Computed values

crystal & system & method & remark & infrared band strength per cell for out-of-plane polarisation [km/mol] \\
\hline
Si(100)-(2×1), with one NH2 and one H on each dimer, and every NH2 on the same side of the row & band of the rock of CH3 bonded to C (mixed with the C-C stretch of CH3 bonded to C; the higher in wavenumber of 2 such; 2 modes per cell) at the reacting site after the step N-H* + Hf(NEtMe)4 → N-Hf(NEtMe)3* + HNEtMe, 1.2 nm² cell & r2SCAN+rVV10 & not checked against measurements; the product may have lower forms & 1.9 \\
hydroxylated α-cristobalite SiO2(101) (single silanols, 4.9 OH/nm²) & band of the antisymmetric deformation of CH3 bonded to O (6 modes per cell) at the reacting site after the step Hf-O-H* + Ti(OMe)4 → Hf-O-Ti(OMe)3* + MeOH (earlier: HfCl4 binds at O-H and loses Cl as HCl, then H2O replaces the grafted group's Cl with OH, releasing HCl (three times)), 1.6 nm² surface cell & PBEsol & not checked against measurements; the product may have lower forms & 13 \\